tetragonal Mn8BC3 [P422] was studied in HSE06 (remark: doubtful: the cell and its end members may not have kept one structure), where its energy of mixing from Mn2B and Mn2C in the I4/mcm structure equals 635.6 meV/atom.